Simulation summary

PBEsol run on TaWMoN3 in P3m1 finished: density of states within about 0.4 eV of the Fermi level = 0.484 states/eV per atom
PBEsol run on Ag3Cu3Sn2 in Pm, substitutional In on the Sn site (In_{Sn}) (site 2 of 2), 12.5% In-doped finished: density of states within about 0.4 eV of the Fermi level = 0.253 states/eV per atom
LAK run on WN (tungsten mononitride) in P3m1, substitutional O on the N site (O_{N}), +1.2% (0001) epitaxial strain, dopant fraction 1/18 finished: density of states within about 0.4 eV of the Fermi level = 0.441 states/eV per atom
LAK run on BaIn4Si3 in P4/mmm finished: density of states within about 0.4 eV of the Fermi level = 0.424 states/eV per atom